r²SCAN gives a neutral vanadium vacancy defect (Va_V) (site 3 of 3) in a sheet of tungsten vanadium selenide (WV3Se8) (supercell of 36 atoms) a vacuum work function of 5.26 eV.
PBEsol gives monoclinic Eu-Ga compound EuGa in C2/m a shortest interatomic distance d_min of 2.730 angstrom.
SevenNet-0+D3(BJ) (machine-learned potential) gives a neutral Na-on-Au antisite (Na_Au) in cubic sodium gold titanium telluride (NaAu3TiTe4) in P-43m (36 atoms per supercell, pure elements as reference) an E_f of -1.21 eV.
vdW-DF-cx gives the (001) surface of Ba2VO4 in I4/mmm (6.6 Å film) (remark: doubtful: it includes the strain energy of another functional's geometry) a γ_surf of 0.51 J/m^2.
r²SCAN predicts that Sn substituting for As in Ga2AlAsSb2 in C222 (25% Sn) has a lattice parameter a of 6.008 angstrom, a unit-cell parameter b of 18.20 angstrom, a unit-cell edge length c of 6.010 angstrom, an average of the 4 shortest interatomic distances from the doping site of 2.638 angstrom and a change in average atomic volume of 2.012 %.
OFR2 predicts that a neutral Pd vacancy defect (Vac_Pd) (site 1 of 5) in tetragonal Sc-Nb-Pd compound ScNbPd14 in P4/mmm (supercell of 32 atoms) has a density of states N(E) averaged over approximately EF ± 0.4 eV of 1.035 states/eV per atom.
PBEsol gives a Ca substitutional on Ba (Ca_Ba) (10-fold site) in orthorhombic barium cadmium sulfide (Ba2CdS3) in Pnma (substitution level 1/16) an energy of substitution of 0.65 eV.
rVV10 predicts that a 2D sheet of monoclinic Pt3Se4Te2 in Cm (2-layer slab) (remark: doubtful) has a VBM depth below vacuum of 4.45 eV.
r²SCAN predicts that a neutral Ir vacancy in IrNi3Si2 in Pmc21 (24-atom cell, from the pure elements) has an E_f of 1.33 eV.
r²SCAN gives a neutral Br vacancy defect (Va_Br) in trigonal rubidium manganese vanadium bromide (RbMnVBr6) in P312 (supercell of 27 atoms) an average outward relaxation of the first-neighbor shell around the defect of 0.410 angstrom and a maximum atomic displacement in the host lattice of 0.453 angstrom.
DSH gives monoclinic AlSeI in C2/m a calculated width of the largest electronic gap close to EF of 3.596 eV and a calculated energy gap between occupied and unoccupied states of 3.596 eV.
r2SCAN+D3(BJ) predicts that a 2D sheet of monoclinic magnesium vanadium bromide (Mg2VBr6) in C2/m (1-layer) has a calculated band gap of 2.45 eV.
vdW-DF-cx gives a Sr substitutional on Ca (Sr_Ca) in cubic Ca-Mg-Al compound CaMgAl4 in F-43m (substitution level 1/8) (remark: doubtful: it includes the strain energy of another functional's geometry) an energy of substitution of 0.21 eV.
vdW-DF2 gives W2BC2 in Imm2 a density of states N(E) averaged over approximately EF ± 0.4 eV of 0.440 states/eV per atom.
PBEsol predicts that a S substitutional on Cl (S_Cl) in a sheet of LiO2Cl (substitution level 1/8) (remark: doubtful) has a conduction band minimum below the vacuum level of 3.18 eV.
HSE06 predicts that a (10-10) slab of hexagonal hafnium tin germanide (Hf6Sn2Ge) in P-62m (t_film = 6.5 Å) (remark: doubtful: it includes the strain energy of another functional's geometry) has a γ_surf of 2.01 J/m^2.
HSE06 gives a (010) slab of orthorhombic molybdenum platinum germanide (MoPt2Ge3) in Pmc2_1 (t_film = 9.3 Å) a calculated band gap of 0.00 eV.
r²SCAN gives a B substitutional on C (B_C) (site 2 of 3) in rhombohedral titanium tungsten carbide (Ti4W4C5) in R3m (substitution level 1/10) a lattice parameter a of 6.047 angstrom, a unit-cell edge length c of 14.77 angstrom, an average of the 6 shortest interatomic distances from the doping site of 2.168 angstrom and a change in average atomic volume of 0.792 %.
PET-OMAD-S (machine-learned potential) predicts that rhombohedral Ru-Pt-Ag compound Ru2PtAg in R3m has a bulk modulus K of 223 GPa.
LDA predicts that an Au substitutional on Pd (Au_Pd) (site 1 of 4) in triclinic Ti-Nb-Pd compound Ti2NbPd8 in P-1 (substitution level 1/24) has a density of states N(E) averaged over approximately EF ± 0.4 eV of 0.595 states/eV per atom.
WC gives a (001)-cut slab of Nb-Co compound Nb2Co7 (approximately 12 Å thick) a magnetization M of 0.78 μB per atom.
PBEsol predicts that monoclinic lanthanum silver silicide (La2AgSi) in P2_1/m has a density of states N(E) averaged over approximately EF ± 0.4 eV of 0.994 states/eV per atom.
PBEsol gives a Ba substitutional on La (Ba_La) in tetragonal magnesium lanthanum silicide (MgLa2Si2) in P4/mbm (substitution level 1/12) a density of states N(E) averaged over approximately EF ± 0.4 eV of 0.501 states/eV per atom.
PET-OMat-S (machine-learned potential) gives a neutral H interstitial in Co7Pd in P-6m2 (24-atom cell, Co-rich) an E_f of 0.06 eV.